First-principles data

MS2 gives β-AlLi (under 12 GPa pressure) a V/N of 13.4 Å^3/atom.
PBEsol gives ZnMgO2 (space group Pmm2) a cell length a of 3.233 Å, a cell parameter along the b axis of 9.659 Å, a cell parameter along the c axis of 4.562 Å, a mass density of 4.255 g/cm³, an average distance from each atom to its closest neighbor of 1.971 Å and a d_min(Zn–any atom) of 1.970 Å.
LDA gives GeHfO4 (space group Cmmm) a reciprocal of the direction-averaged inverse hole effective mass of 1.642 mₑ.
PBEsol gives GeSi3 (space group C2) (-3% (001) biaxial strain) an E(ε) − E(0) of 20.21 meV/atom and a half-trace of the in-plane stress tensor (compression negative) of -4.945 GPa.
MACE-MPA-0 (machine-learned potential) gives AgHoTe2 (space group I41/amd) a formation energy of -0.86 eV/atom.
rev-vdW-DF2 predicts that Mo3WSe6Te2 (space group P3m1) (+1% strain applied along the [1-100] axis) has a computed smallest valence-to-conduction band gap at the same k-point of 0.995 eV.
PBE+D3(BJ) predicts that Sn4S7Se (space group Pm) (-1.5% strain applied along the [100] axis) has a d_max from Sn to its first coordination shell of 2.692 Å and a strain averaged over the two transverse directions of 0.414 %.
r2SCAN predicts that Cr3ZnNiO8 (space group Cmc21) has a largest on-site spin moment of 2.340 μ_B.